gas-phase dissociative ionization e⁻ + Zn(allyl)2 → Zn(allyl)⁺ + allyl + 2 e⁻ by ωB97M-V//ωB97X-D3(BJ) (remark: not checked against measurements) -> thermochemical threshold at 0 K 9.36 eV
gas-phase dissociative ionization e⁻ + AlH(NHtBu) → Al(NHtBu) + H⁺ + 2 e⁻ by ωB97M-V//ωB97X-D3(BJ) (remark: not checked against measurements) -> thermochemical threshold at 0 K 15.08 eV
the gas-phase dissociative electron attachment e⁻ + Ta(iPr)Cl4 → TaCl4 + iPr⁻ by ωB97M-V//ωB97X-D3(BJ) (remark: not checked against measurements) -> thermochemical threshold at 0 K 2.31 eV
ionizing collision of an electron with a free TiCl3(NCO) molecule producing TiCl2(NCO) + Cl⁺ + 2e by PBE0-D3(BJ)//ωB97X-D3(BJ) (remark: not checked against measurements) -> thermochemical threshold at 0 K 16.84 eV
formation of the SiBr2⁺/I⁻ ion pair in electron collisions with free SiBr2I molecules by ωB97M-V//ωB97X-D3(BJ) (remark: not checked against measurements) -> thermochemical threshold at 0 K 7.59 eV
the gas-phase dissociative ionization e⁻ + Nb(O)Me2 → Nb(O)Me + CH3⁺ + 2 e⁻ by CCSD(T)//ωB97X-D3(BJ) (remark: not checked against measurements; some of this molecule's thresholds have a large triples correction) -> thermochemical threshold at 0 K 12.81 eV
reaction WOS(g) + e⁻ → WO⁻(g) + S(g) by PBE0-D3(BJ)//ωB97X-D3(BJ) (remark: not checked against measurements; a ground state's spin is unsure) -> thermochemical threshold at 0 K 3.89 eV
the gas-phase dissociative electron attachment e⁻ + AlCl2Br → AlClBr + Cl⁻ by PBE0-D3(BJ)//ωB97X-D3(BJ) (remark: not checked against measurements) -> thermochemical threshold at 0 K 1.26 eV
reaction HSCH2CH2SH(g) + e⁻ → HSCHCH2SH⁺(g, rearranged) + H⁻(g) + e⁻, parent molecule: 1,2-ethanedithiol by r2SCAN-D4//ωB97X-D3(BJ) (remark: not checked against measurements) -> thermochemical threshold at 0 K 9.97 eV
the gas-phase dissociative electron attachment e⁻ + ZrCl2(OMe) → ZrCl2⁻ + OCH3 by ωB97M-V//ωB97X-D3(BJ) (remark: not checked against measurements) -> thermochemical threshold at 0 K 3.68 eV
gas-phase dissociative electron attachment e⁻ + SnHMe2 → SnMe2 + H⁻ by CCSD(T)//ωB97X-D3(BJ) (remark: not checked against measurements) -> thermochemical threshold at 0 K 1.20 eV
formation of the MoFCl4⁺/Cl⁻ ion pair in electron collisions with free MoFCl5 molecules by r2SCAN-D4//ωB97X-D3(BJ) (remark: not checked against measurements) -> thermochemical threshold at 0 K 7.18 eV